Crystal & Space group & Theory & Result \\
\hline
PtFe₄Ti₅ & #123 & r2SCAN + SOC & magnetic anisotropy energy density 0.27 MJ/m³; magnetic anisotropy ΔE 0.058 meV per magnetic atom; spin magnetization 0.18 T \\
Sn₃AlNi₄La₂ & #115 & r2SCAN & La 5d contribution to N(E_F) in states per eV per La atom 0.86; La 4f contribution to N(E_F) in states per eV per La atom 0.081; Ni 3d contribution to N(E_F) in states per eV per Ni atom 0.67; Al 3p contribution to N(E_F) in states per eV per Al atom 0.52; Sn 5s contribution to N(E_F) in states per eV per Sn atom 0.032; Sn 5p contribution to N(E_F) in states per eV per Sn atom 0.46 \\
Eu(OH)2·H2O & P21/m & HSE06 & calculated smallest valence-to-conduction band separation at the same k-point 1.74 eV \\
BiCa₂NaCl₈ & #10 & r2SCAN+rVV10 & average partial charge on sodium by Bader partitioning 0.89 e; average partial charge on calcium by Bader partitioning 1.61 e; average partial charge on bismuth by Bader partitioning 1.80 e; average partial charge on chlorine by Bader partitioning -0.74 e \\
FeB₂O₄ & #2 & r2SCAN+U shifted to the HSE06 gap & lowest photon energy with direct absorption coefficient α_dir ≥ 1 μm⁻¹ 4.00 eV; calculated onset–gap separation (E_onset − E_gap) 0.02 eV; lowest photon energy with direct absorption coefficient α_dir ≥ 10 μm⁻¹ 6.22 eV; absorption coefficient at 589 nm from direct transitions 0.00 per μm; ideal solar cell efficiency η (thickness L = 0.5 μm, direct absorption) 0.0 % \\
MnBiSe₂ & #166 & r2SCAN+rVV10 & modulus of rigidity 15.1 GPa; Young's modulus 41.8 GPa; Poisson's ratio ν 0.39; mass per unit volume 7.06 g/cc; B 57.9 GPa; universal anisotropic index 9.9 \\
AgPtSr₃ & #14 & r2SCAN & E_f -0.51 eV per atom \\
ZrVSn & I4/mmm & r2SCAN & interband ε_2 at 0.5 eV 24; interband ε_2 at 0.75 eV 29; interband ε_2 at 1 eV 30; interband ε_2 at 1.25 eV 24; interband ε_2 at 1.5 eV 21; interband ε_2 at 2 eV 21 \\
Sn₃AlBa & #63 & r2SCAN & worst-axis resistivity scaling figure of merit ρ_0 × λ 135 ×10⁻¹⁶ Ω m² \\
Zn₄Pt₃NiLa₂ & #115 & r2SCAN & real permittivity ε′ at 633 nm -6.6; optical dielectric constant (imaginary part, 633 nm) 15 \\
Pt₃Pd₃Cr₂ & #47 & r2SCAN & 3d orbital population per Cr atom (occupied states) 4.8; occupied Cr 3d band center relative to the Fermi level -2.06 eV; 4d orbital population per Pd atom (occupied states) 9.3; occupied Pd 4d band center relative to the Fermi level -3.05 eV; 5d orbital population per Pt atom (occupied states) 9.0; occupied Pt 5d band center relative to the Fermi level -3.35 eV \\
ZrNaKSe₃ & #15 & r2SCAN+rVV10 & electron DOS mass m_de 2.0 m₀; N_c at room temperature 7e+19 cm⁻³; energy separation to the next conduction band 0.49 eV; hole effective mass 0.80 m₀; hole density-of-states effective mass 0.81 m₀; hole effective density of states (Nv) at room temperature 1.8e+19 cm⁻³ \\